[HSE06-D3(BJ)//r2SCAN+rVV10] OH-terminated amorphous SiO2 (4.1 OH nm⁻²), reaction Mo(CO)6 → Mo(CO)5* + CO at a full inhibitor layer of (dimethylamino)trimethylsilane (bound by SiMe3(NMe2) + H* → SiC3H9* + C2H7N; 2.8 per nm²), less one molecule per cell,, surface cell area 1.45 nm² (remark: not checked against measurements; one patch of a glass that a learned potential made; the slab has a lower form): transition-state energy (relative to the separated reactants) = 0.74 eV, activation barrier (from the adsorbed state) = 1.43 eV, shift of the transition-state energy by the inhibitor (inhibited less uninhibited surface, each at its best site) = 0.49 eV, reaction energy (from the separated reactants to the adsorbed products) = 0.48 eV, reaction energy (from the separated reactants to the separated products) = 0.67 eV
[HSE06-D3(BJ)//r2SCAN+rVV10] OH-terminated amorphous Al2O3 (7.2 OH nm⁻²), reaction WF6 → WF5* + F* at a full inhibitor layer of bis(dimethylamino)dimethylsilane (bound by SiMe2(NMe2)2 + H* → SiC4H12N* + C2H7N; 1.8 per nm²), less one molecule per cell,, surface cell area 1.11 nm² (remark: not checked against measurements; one patch of a glass that a learned potential made; other bonds change too; the slab has a lower form; the top may be a constrained point on the way into the layer): transition-state energy (relative to the separated reactants) = -0.31 eV, shift of the transition-state energy by the inhibitor (inhibited less uninhibited surface, each at its best site) = 1.19 eV